We ran r2SCAN on Sc5SiO5 [C2/m] and found that its Sc-3d N(E<sub>F</sub>) per eV per Sc atom is 0.35, its Si-3p N(E<sub>F</sub>) per eV per Si atom is 0.063 and its O-2p N(E<sub>F</sub>) per eV per O atom is 0.020. We ran r2SCAN on the Y-Co-Zn compound Y<sub>6</sub>CoZn [I4/mmm] and found that its maximum local spin magnetic moment μ<sub>spin</sub> within a sphere is 1.63 μ_B. When YMn2PN [Cmcm, No. 63] is calculated with r2SCAN, the number of electrons in occupied 4d states per Y atom is 1.8, the Y 4d-band center vs. E<sub>F</sub> (occupied states) is -3.32 eV, the number of electrons in occupied 3d states per Mn atom is 5.7, the Mn 3d-band center vs. E<sub>F</sub> (occupied states) is -2.76 eV, the number of electrons in occupied 3p states per P atom is 4.0 and the P 3p-band center vs. E<sub>F</sub> (occupied states) is -4.57 eV. When yttrium iridium silicide (Y<sub>6</sub>IrSi<sub>2</sub>) [P-62m] is calculated with r2SCAN, the spectral position of the reflectivity minimum is 570 nm and the R<sub>min</sub> at the reflectivity dip is 38 %. When palladium gallium arsenide (Pd<sub>8</sub>Ga<sub>2</sub>As) [C2/m] is calculated with r2SCAN, the number of electrons in occupied 4s states per As atom is 1.6, the As 4s-band center vs. E<sub>F</sub> (occupied states) is -12.34 eV, the number of electrons in occupied 4p states per As atom is 3.4 and the As 4p-band center vs. E<sub>F</sub> (occupied states) is -4.99 eV. When (O<sub>2</sub>)SnF<sub>5</sub> [C2] is calculated with r2SCAN+rVV10, the linear pressure coefficient of E<sub>g</sub> is -24.2 meV/GPa, the computed band gap volume deformation potential is 0.55 eV, the computed V(∂E<sub>g</sub>^dir/∂V) is 0.52 eV, the fractional change in magnetic moment per fractional change in volume is 0.21 and the K is 22.7 GPa. We ran r2SCAN on PrNdO<sub>2</sub>(CN<sub>2</sub>) [P3m1] and found that its V/N is 15.9 Å³/atom. When KP<sub>4</sub>N<sub>7</sub> [Pnma] is calculated with r2SCAN, the number of electrons in occupied 3p states per K atom is 6.0, the VBM-referenced center of mass of the occupied K 3p partial DOS is -12.21 eV, the number of electrons in occupied 3p states per P atom is 1.5, the VBM-referenced center of mass of the occupied P 3p partial DOS is -7.24 eV, the number of electrons in occupied 2p states per N atom is 4.3 and the VBM-referenced center of mass of the occupied N 2p partial DOS is -3.85 eV. When the Y-Ru-Ga compound Y<sub>3</sub>Ru<sub>2</sub>Ga<sub>4</sub> [C2/m] is calculated with r2SCAN, the unscreened intraband plasma energy is 2.59 eV, the smallest eigenvalue of the unscreened plasma frequency tensor is 1.92 eV, the lowest plasmon energy is 14.59 eV, the Q<sub>LSP</sub> (−ε′/ε″) at 633 nm is 0.15, the solar absorptance of an opaque sample is 44 % and the T<sub>vis</sub> of a 10 nm film is 27 %. When the Ho-Pt-Ga compound HoPtGa [Pnma] is calculated with r2SCAN, the bulk modulus is 127 GPa. When the Ca-Pd-Ag compound Ca<sub>2</sub>PdAg [Fm-3m] is calculated with r2SCAN, the number of electrons in occupied 4d states per Pd atom is 9.7, the Pd 4d-band center vs. E<sub>F</sub> (occupied states) is -2.78 eV, the number of electrons in occupied 4d states per Ag atom is 9.9 and the Ag 4d-band center vs. E<sub>F</sub> (occupied states) is -5.28 eV. When K2UZrS6 [P21/c] is calculated with r2SCAN+rVV10, the computed lowest direct bandgap including spin-orbit interaction is 0.59 eV. We ran r2SCAN on the Sr-Ca-Sn compound SrCaSn [P2<sub>1</sub>/m] and found that its ΔE(VB1–VB2) is 0.03 eV. We ran r2SCAN on the Au-Ga-Sn compound Au<sub>7</sub>Ga<sub>3</sub>Sn [C2/m] and found that its V/N is 19.3 Å³/atom. When the Y-Sn-Bi compound Y<sub>3</sub>Sn<sub>5</sub>Bi<sub>2</sub> [Cmmm] is calculated with r2SCAN+rVV10, the plasma energy ħω_p is 4.27 eV, the rms Fermi velocity ⟨v_F²⟩^(1/2) is 6.58 ×10⁵ m/s, the electrical resistivity times electron MFP is 20.0 ×10⁻¹⁶ Ω m², the lowest Drude plasma frequency is 2.74 eV, the highest plasma frequency ω<sub>p</sub> in any direction is 5.30 eV and the ρ<sub>0λ</sub> along the best axis is 14.0 ×10⁻¹⁶ Ω m². When the Ti-Ta-Nb compound Ti<sub>5</sub>Ta<sub>2</sub>Nb<sub>5</sub> [C2/m] is calculated with r2SCAN, the number of electrons in occupied 3d states per Ti atom is 2.8, the Ti 3d-band center vs. E<sub>F</sub> (occupied states) is -1.25 eV, the number of electrons in occupied 5d states per Ta atom is 4.1, the Ta 5d-band center vs. E<sub>F</sub> (occupied states) is -1.65 eV, the number of electrons in occupied 4d states per Nb atom is 4.4 and the Nb 4d-band center vs. E<sub>F</sub> (occupied states) is -1.55 eV.